First-principles data

Within optB86b-vdW on r2SCAN geometries, Al migration by the vacancy mechanism in V2AlC (P63/mmc) (self-diffusion) (remark: the same calculation in r2SCAN missed its lab check; diffusion in real samples may be far faster) is found to have an activation energy of diffusion with equilibrium vacancies, referenced to bulk Al of 3.60 eV.

Vacancy-mediated migration of Ta in tetragonal WSi₂ (I4/mmm) (W sublattice, paired with V_W, rich limits at the elemental references or the onset of spontaneous vacancy formation, other compounds not considered) was studied in RPBE on r2SCAN geometries (remark: the same calculation in r2SCAN missed its lab check; may not be converged with the cell's size; a structure wasn't relaxed in its final electronic state; an upper bound; diffusion in real samples may be far faster), where its activation energy of diffusion with equilibrium vacancies, W-rich equals 9.43 eV and its activation energy of diffusion with equilibrium vacancies, Si-rich equals 8.52 eV.